Simulation summary

formula & symmetry & experiment & method & remark & heat of formation [eV atom⁻¹] \\
\hline
Zn₃PdGa₂Al₃ & No. 189 & - & DFT-LDA & doubtful: it includes the strain energy of another functional's geometry & -0.15 \\
In₇N₃Sb₂As₂ & No. 1 & - & PBEsol+D3 & doubtful: it includes the strain energy of another functional's geometry & 0.03 \\
Al3Y3AgCuZn & P-6 & - & r²SCAN-L & doubtful: it includes the strain energy of another functional's geometry & -0.48 \\
AlSe & No. 225 & - & HSE06 hybrid DFT & - & -0.46 \\
C49-TiSi₂ & - & TiSi2 (Fddd): formation enthalpy -42.9 kcal/mol (298 K) & WC & doubtful: it includes the strain energy of another functional's geometry & -0.64 \\
In₂AlBSb₄ & No. 38 & - & r2SCAN meta-GGA & - & 0.07 \\
Li2TaBiSe6 & R-3 & - & HSE06 hybrid DFT & doubtful: it includes the strain energy of another functional's geometry & -0.57 \\
C6H2Ga2Cl2O4 & P-1 & - & r²SCAN+D3(BJ) & - & -0.73 \\
CaAuCdGe2 & I-4m2 & - & r2SCAN meta-GGA & - & -0.40 \\
AuNi₂Sn₃ & No. 194 & - & WC & doubtful: it includes the strain energy of another functional's geometry & -0.30 \\
TiSn3S8 & R-3m & - & DFT (PBEsol) & - & -0.62 \\
Ca2BiTaO6 & C2/m & - & SCAN & - & -2.76 \\
ZrPdCuIn & No. 216 & - & HSE06 hybrid DFT & doubtful: it includes the strain energy of another functional's geometry & -0.62 \\
Ni₂AgSb & No. 123 & - & RPA@r²SCAN & - & 0.05 \\
Sc4Ag2PdAl & R-3m & - & r2SCAN meta-GGA & - & -0.50 \\
ScPd₂Sb & No. 225 & - & DFT (PBEsol) & - & -0.85 \\
ZrTi₅Fe₄Cu₂ & No. 139 & - & MACE-MPA-0 (machine-learned potential) & - & -0.24 \\
LaZn₂GaAl & No. 44 & - & MACE-MPA-0 (machine-learned potential) & - & -0.49 \\
K₃AlF₆ & No. 87 & K3AlF6 (I41/a): formation enthalpy -3358.1 kJ/mol & PET-MAD-S 1.6 (machine-learned potential) & - & -3.46 \\
Nb₆Mo₅Ni & No. 71 & - & SevenNet-0 (machine-learned potential) & - & -0.20 \\
BaCa2CuSi2O8 & P-3m1 & - & r2SCAN meta-GGA & - & -2.87 \\
As₂Te₃ & No. 12 & As2Te3 (monoclinic, C2/m): formation enthalpy -37.7 kJ/mol (298.15 K) & HSE06+D3(BJ) & doubtful: it includes the strain energy of another functional's geometry & 0.04 \\
MgLa3Mn & Pm-3m & - & DFT (PBEsol) & - & 0.09 \\
WMo2Ni2 & I4mm & - & DFT (PBEsol) & - & -0.01 \\
Cu2ZnSiSSe3 & Cc & - & DFT (PBEsol) & - & -0.43 \\
MnZnF₄ & No. 30 & - & r²SCAN+rVV10 & not the ground state & -2.77 \\
Pb₂CdO₃ & No. 139 & - & SevenNet-l3i5 (machine-learned potential) & - & -1.01 \\
CaBi₂S₄ & No. 97 & - & r2SCAN meta-GGA & - & -0.67 \\
V₃Al & No. 194 & - & MACE-MPA-0 (machine-learned potential) & - & -0.10 \\
TiMn2P2 & I4/mmm & - & BLYP & - & -0.53 \\
TiSi₃C₄ & No. 38 & - & r2SCAN meta-GGA & - & -0.25 \\
MgHfN₂ & No. 156 & - & DFT (PBEsol) & - & -1.51 \\